Computed values

formula & system & method & remark & ¹⁷O quadrupolar coupling constant C_Q [MHz] \\
\hline
amorphous InGaZnO4 with a low mass density of 5.24 g cm⁻³ & O atom (bonded to 2 Ga and 1 Zn; 2.57 Å from the defect) at interstitial H (charge -1; as a hydroxyl; nearest metals Ga at 2.4 Å, Zn at 2.5 Å, Ga at 2.6 Å, Zn at 2.6 Å and Zn at 3.0 Å) & HSE06 on r2SCAN geometries & such values missed their lab check; a learned potential made the glass; metals trap two of the electrons, and in HSE06 such forms are almost never as stable as charge +1; includes a lasting rearrangement of the glass & 4.78 \\